one Al atom on free-standing monolayer 1T-TiS2 with one S vacancy in the upper face was studied in r²SCAN+rVV10 (remark: not checked against measurements), where its E_b(top→bottom) through the sheet, referenced to the landing site equals 1.47 eV and its permeation barrier through the sheet from the lower side, relative to the adsorption site where the atom lands equals 1.72 eV.
Within HSE06, B on Si's site next to P on Si's site in α-quartz SiO2 [P3221] (in its lowest form at each charge) (remark: the supercell may bias an open shell's anisotropy; not checked against measurements) is found to have a dΔE_f/dε for (001) in-plane biaxial strain (positive in tension), q = +1, ε_F = 0 at the VBM of 127 meV/%, a lowest slope of formation energy vs. tensile strain among defect orientations, uniaxial stress along [100], charge +1, Fermi level at the valence band maximum of 41 meV/% and a strain coefficient of the formation energy (tension positive) for uniaxial loading along [100] with free lateral relaxation, most positive over orientations, charge +1, Fermi level at E_V of 73 meV/%.
Within ωB97M-V/SMD//B3LYP-D4, the aqueous oxidation of the Ge-Si bond of Ge(SiH3)(OH)2-SiH3 (a cluster model of SiGe) by HO2⁻ (6 further explicit waters, etchant at 1 mol/L, multistep oxidation) (remark: this method missed its lab check; the change with temperature is unreliable; ωB97M-V's barriers for Ge and SiGe are far above those from measured etch rates) is found to have an overall free-energy barrier ΔG‡ (80 °C, largest climb from the reactants or any earlier minimum) of 31.4 kJ mol⁻¹ and a log₁₀(k_TST/s⁻¹) per bond (80 °C, [etchant] = 1 M) of 8.2.
Within r²SCAN, Cl substituting for Ni at the metastable form of the coincidence interface of Si-terminated NiSi2(111) with N-terminated TiN(111) (solute at the most open of the Ni sites, 0.88 nm² of interface per solute, matching 7:12 surface unit cells, rotated 10.9°, TiN at -2.8% and -2.8% strain) (remark: not checked against measurements; an idealized interface, with no sites tried inside the TiN; the clean interface may be only metastable; the solute relaxes over 1 Å off that site) is found to have a segregation energy relative to a substitutional site in bulk NiSi2 (negative = favorable segregation) of -4.30 eV.
the bond scission of adsorbed CH3C(C)CH2 that gives CH3C(C)CH* and H* on tungsten (110) was studied in optB88-vdW//rev-vdW-DF2 (remark: the same calculation in rev-vdW-DF2 missed its lab check), where its barrier height from the adsorbed reactant to the transition state equals 0.43 eV.
Within RPBE//PBE0-D3(BJ), the gas-phase reaction CH3CCN(CH3)CH3 → CH3N(CH3)CCCH2 + H (remark: not checked against measurements) is found to have a Δ_rH(298 K) of 326.0 kJ mol⁻¹.
Within r²SCAN+rVV10, TaCl5 adsorbed on a full inhibitor layer of aniline (bound by aniline → C6H6N* + ½ H2; 1.9 per nm²) on bare Ru(0001) (1.57 nm² cell) (remark: not checked against measurements; the inhibitors move aside, over an unknown barrier) is found to have an energy of molecular adsorption, with negative values meaning bound of -2.68 eV.
Within r²SCAN on r²SCAN+rVV10 geometries, an O atom (in C5HF6O2; bonded to C, and to Hf of the surface; one of 2 alike) of reacted hexafluoroacetylacetone (enol) (split into C5HF6O2 (on Hf) and H (on O)) on hydroxylated monoclinic HfO2(-111) surface (2.3 terminal OH/nm², 2.3 bridging OH/nm²) (coverage = 0.76/nm2) (remark: other products may be lower) is found to have a Bader charge on O in the ground state of -1.22 e, a Bader charge on O in the core-hole state, including the charge of the hole of -0.73 e, a Bader electrons gained by the adsorbate upon core-hole creation (overestimates the charge transfer) of 0.15 and a difference between the highest and lowest initial-state O 1s shifts of like atoms of 0.14 eV.
single Mg atom on suspended single-layer 1T-TiS2 with one V_S in the top face (adsorbed from above) was studied in r²SCAN+rVV10 (remark: this method missed its lab check), where its Δz from the sheet mid-plane (positive upward) equals 2.05 Å.
Within HSE06-D3(BJ)//r²SCAN+rVV10, the reaction [C2H3O2]* + Mo(CO)6 → [C2H3O2]Mo(CO)5* + CO at a full inhibitor layer of acetic acid (bound by AcOH + NH2* → C2H3O2* + NH3; 4.3 per nm²), less one molecule per cell, on non-crystalline Si3N4 with 4.3 surface NH2 and 4.3 surface NH per square nanometer (supercell area of 1.16 nm²) (remark: not checked against measurements; its edge-sharing tetrahedra may be unusually reactive; one patch of a glass that a learned potential made; the slab has a lower form) is found to have a transition-state energy referenced to the reactants at infinite separation of 0.63 eV, an activation barrier relative to the adsorbed state of 1.28 eV, a ΔE_r for forming the adsorbed products from the non-interacting reactants of 0.02 eV and an E(separated products) − E(separated reactants) of 0.21 eV.
gaseous W(CF3)F5 (name: pentafluoro(trifluoromethyl)tungsten) was studied in ωB97M-V without VV10//ωB97X-D3(BJ) (remark: not checked against measurements), where its electronic contribution to the mean static polarizability equals 9.29 Å³.
Within r²SCAN, a Ga atom (bonded to 4 O; 3.94 Å from the defect) at an O vacancy holding one H (charge -1; as H on metal; the missing O was bonded to 3 Ga; nearest metals Ga at 1.5 Å, Ga at 1.7 Å, Ga at 1.9 Å, Ga at 3.3 Å and Ga at 3.5 Å) in amorphous gallium zinc oxide with an atomic Ga:Zn ratio of 5:1 (remark: such values missed their lab check; a learned potential made the glass; metals trap two of the electrons, and in HSE06 such forms are almost never as stable as charge +1) is found to have a nuclear quadrupole coupling constant C_Q of ⁷¹Ga of -17.4 MHz and an asymmetry parameter η of the electric field gradient tensor of 0.62.
The etch step F2(g) → F (on a further Si and a further Si) + F (on a further Si), with the surface's Si-Si parted (the first reaction of F2 near the Si-O back bond of (*O)2(*SiF)SiF; O inserted in two of its back bonds) on Si(100)-(2×1), with one F on each dimer atom (1.18 nm² cell) was studied in transition-state theory on rev-vdW-DF2//r²SCAN+rVV10 (remark: r2SCAN+rVV10 missed its lab check on barriers; another bond may react more easily; the saddle may be that of another motion), where its log₁₀ of the barrier-crossing rate (s⁻¹ per free site) from the gas phase at 25 °C and 1 Torr equals 4.4, its log₁₀ of the barrier-crossing rate (s⁻¹ per free site) from the gas phase at 250 °C and 1 Torr equals 4.1, its log₁₀ of the barrier-crossing rate (s⁻¹ per free site) from the gas phase at 600 °C and 1 Torr equals 4.0 and its log10 of the rate constant in s⁻¹ for reaction from the adsorbed state at 25 °C equals 11.6.
Within LAK, H_i in a supercell of m-HfO2(010) between Mo(110) electrode slabs (electrode side of interface 1, 3.2 Å from the interface, 9.4×10¹³ /cm²) (remark: one site in one model; only its sign was checked against measurements) is found to have an electron injection barrier shift (positive = EWF increase) of -0.03 eV.
Within r²SCAN+rVV10//rev-vdW-DF2, the reaction CHCHCHCCCHO* + O* → CCHCHCCCHO* + OH* on the Ir(211) surface (remark: not checked against measurements) is found to have a reaction energy E_rxn, non-interacting separate adsorbates of -0.18 eV.
N2/RhAl(110) with mixed Al/Rh termination was studied in rev-vdW-DF2, where its ΔZPVE on adsorption equals 0.06 eV, its net Bader charge of the adsorbate equals -0.20 e, its work-function difference between the surface with and without the adsorbate, one adsorbate per 1.01 nm² equals 0.00 eV and its highest-frequency harmonic mode of the adsorbate equals 2177 cm-1.